First-principles data

reaction cyclo[CH(Si)CHCHCHCH]* → (Cp)* + Si* on Si-terminated HfSi(210) (axes b < c < a) by harmonic transition-state theory on rev-vdW-DF2 (remark: this method missed its lab check on barriers; the barrier may be too low, as DFT didn't follow the whole path) → log10(k1/s⁻¹), forward step, T = 200 °C 10.6, log10(k1/s⁻¹), forward step, T = 300 °C 11.0, log10(k1/s⁻¹), forward step, T = 400 °C 11.4, log10 of the reverse rate coefficient in s⁻¹ per surface site at 300 °C, for unit coverages of the reacting species 3.5
reaction Rh(EtCp)(cod)* → Rh(cyclo[CH2CH2CHCHCH2CHCHCH])(EtCp)* + H* on Rh(211) precovered with 11.2 H per nm², 1.78 nm² cell, cod: 1,5-cyclooctadiene by harmonic transition-state theory on optB88-vdW//rev-vdW-DF2 (remark: the same calculation in rev-vdW-DF2 missed its lab check on clean surfaces' barriers; an adsorbate's ring lies on the surface, and has nearly left its metal; the barrier may be too high, as the path starts above the reactants' lowest state; may be too fast, as any rise to the separated fragments isn't counted) → log10(k1/s⁻¹), forward step, T = 200 °C 2.0, log10(k1/s⁻¹), forward step, T = 300 °C 3.9, log10(k1/s⁻¹), forward step, T = 400 °C 5.2
the reaction Ir(cyclo[CCHCHCHCH])(CH2CHCHCH2)* → Ir(CH2CHCHCH2)* + cyclo[CCHCHCHCH]* on Ir(211) by harmonic transition-state theory on RPBE//rev-vdW-DF2 (remark: an adsorbate's ring lies on the surface, and has nearly left its metal) → log10(k1/s⁻¹), forward step, T = 200 °C 0.7, log10(k1/s⁻¹), forward step, T = 300 °C 3.0, log10(k1/s⁻¹), forward step, T = 400 °C 4.6
the reaction CH3I* → CH3* + I* on Al-terminated NiAl(100) by harmonic transition-state theory on rev-vdW-DF2 (remark: this method missed its lab check on barriers) → log10(k1/s⁻¹), forward step, T = 200 °C 10.0, log10(k1/s⁻¹), forward step, T = 300 °C 10.4, log10(k1/s⁻¹), forward step, T = 400 °C 10.7, log10 of the reverse rate coefficient in s⁻¹ per surface site at 300 °C, for unit coverages of the reacting species -10.6, log10 of the reactive sticking coefficient at 300 °C 0.0